Simulation summary

originally adsorbate-free β-Si3N4(10-10) with 3.0 × 10¹⁴ N atoms/cm² each replaced by 3 Cl, surface area of 1.32 nm² per cell / r2SCAN+rVV10 (remark: a rebuilt layer, which a real surface needn't reach; from a provisional projection; this coverage is unstable against its neighbours, or a lower structure was missed) / mean ICOHP of the intact back bonds to N before the modification (lifted surface Si bonded to 1 Cl of the added atoms) -9.23 eV / mean ICOHP of the intact back bonds to N after the modification (lifted surface Si bonded to 1 Cl of the added atoms) -7.50 eV
AlN(10-10), with one F on each top Al and one H on each top N, after replacing 6.5 N per nm² by 3 F each, surface area of 0.93 nm² per cell / r2SCAN+rVV10 (remark: a rebuilt layer, which a real surface needn't reach; from a provisional projection) / mean ICOHP of the intact back bonds to N before the modification (surface Al bonded to 1 F of the added atoms) -5.62 eV / mean ICOHP of the intact back bonds to N after the modification (surface Al bonded to 1 F of the added atoms) -5.93 eV